Simulation summary

| compound | system | functional | remark | result |
|---|---|---|---|---|
| Au at the Σ9 (221)[1-10] symmetric tilt grain boundary in bcc Mo | substituting for Mo 2.3 Å from the boundary plane, one solute atom per 0.89 nm² | r²SCAN | this method missed its lab check | segregation energy from substitutional solution in bulk molybdenum (negative when the solute is bound) -1.00 eV |
| interfacial Mg at coincident Mo(110)/Ti(0001) | 1.05 nm² of interface per solute atom, supercell with 15:14 surface cells, rotation angle 0.4°, in-plane strains in Ti of 1.4% and -0.6% | r²SCAN | not checked against measurements; an idealized interface, with no sites tried inside the Ti; the partner has distorted; a lower, rearranged form isn't counted | minimum segregation energy over all sites, relative to a substitutional site in bulk Mo (negative if bound) 0.05 eV |
| Fe at the Mo/β-Si3N4 coincidence phase boundary, (110) plane of Mo against (0001) plane of β-Si3N4 | 1 solute per 1.05 nm², 15:2 surface unit cell match, twist angle 19.5°, Si3N4 strain 3.6% and 1.5% | PBEsol | not checked against measurements; an idealized interface, with no sites tried inside the Si3N4 | minimum segregation energy over all sites, relative to a substitutional site in bulk Mo (negative if bound) -1.16 eV |
| bismuth at the coincidence-lattice interface of molybdenum (110) with the oxygen-terminated (0001) face of α-quartz SiO2 | 1 solute per 1.19 nm², 17:6 surface unit cell match, twist angle 4.7°, SiO2 strain -0.9% and -4.3% | PBEsol | not checked against measurements; an idealized interface, with no sites tried inside the SiO2; the partner has distorted | minimum segregation energy over all sites, relative to a substitutional site in bulk Mo (negative if bound) -1.97 eV |
| Mg at the Mo(110)/TaN(0001) coincidence interface with Ta-terminated WC-type TaN | substituting on the most compressed Mo site, one solute atom per 1.05 nm², matched at 15:14 surface cells, rotated by 0.4°, TaN strained by 1.4% and -0.7% | r²SCAN | not checked against measurements; an idealized interface, with no sites tried inside the TaN | segregation energy from substitutional solution in bulk molybdenum (negative when the solute is bound) 0.26 eV |
| Ni at the coincidence interface of Mo(110) with N-terminated TiN(111) | one solute atom per 0.98 nm², matched at 14:13 surface cells, rotated by 0.8°, TiN strained by 0.2% and -2.7% | RPBE | not checked against measurements; an idealized interface, with no sites tried inside the TiN | minimum segregation energy over all sites, relative to a substitutional site in bulk Mo (negative if bound) -0.52 eV |
| Zr at the coincidence boundary between Mo (110) and 3C-SiC (111) terminated by Si | 1 solute per 0.84 nm², 6:5 surface unit cell match, twist angle 19.5°, SiC strain 2.3% and 0.2% | RPBE | not checked against measurements; an idealized interface, with no sites tried inside the SiC | minimum segregation energy over all sites, relative to a substitutional site in bulk Mo (negative if bound) -0.84 eV |
| interfacial Sc at coincident Mo(110)/Ru(0001) | 1.05 nm² of interface per solute atom, supercell with 15:16 surface cells, rotation angle 24.7°, in-plane strains in Ru of 3% and 0.9% | r²SCAN | not checked against measurements; an idealized interface, with no sites tried inside the Ru | minimum segregation energy over all sites, relative to a substitutional site in bulk Mo (negative if bound) -0.44 eV |